DFT results

Calculations on the complex formed by a H interstitial and a N interstitial in monoclinic hafnium oxide [P21/c] (net spin 1 μB at charge +1 and 0 μB at charge 0, in a metastable form at charge +1) with HISS (remark: one charge is never the lowest (negative U); the host also self-traps holes; such barriers missed their lab check, and real ones can be far lower) yield a hole capture barrier from Marcus theory (initial charge state 0) of 0.00 eV.
Calculations on the complex formed by substitutional B and a lattice vacancy in diamond cubic silicon (net spin 0 μB at charge +1 and 1 μB at charge 0) with r2SCAN (remark: the carrier changes its orbital on the way; a real capture probably passes through an excited state; such barriers missed their lab check, and real ones can be far lower) yield a Marcus-theory energy barrier to electron capture, initial charge +1 of 0.58 eV, a classical thermal barrier for hole capture from the 1D configuration-coordinate model, starting charge state 0 of 0.01 eV and a hole capture barrier from Marcus theory (initial charge state 0) of 0.00 eV.
With HSE06, we obtain for a H interstitial in β-silicon nitride (net spin 1 μB at charge 0 and 0 μB at charge -1, in a metastable form at charge -1) (remark: one charge is never the lowest (negative U); other motions may carry the capture; one vibration describes it poorly; such barriers missed their lab check, and real ones can be far lower) a Marcus-theory energy barrier to electron capture, initial charge 0 of 0.18 eV.